Formula; Method; Electron effective mass [electron masses]
chalcopyrite InAuS₂; HSE; 0.07